First-principles data

With r2SCAN, we obtain for substitutional carbon (C_O) with additional hydrogen near the a-SiO₂/a-InGaZnO₄ heterointerface (at a depth of 1.2 Å in amorphous SiO₂ from interface 1) (remark: one site in one model; one charge is only metastable; the passivant doesn't stay bonded at the defect; the defect moves or rebonds away from this site; includes a wider rearrangement of the stack; an unsure charge correction; the same calculation in HSE06 missed its lab check) an E(+5/+4) − EV, with EV of amorphous InGaZnO₄ of 1.73 eV.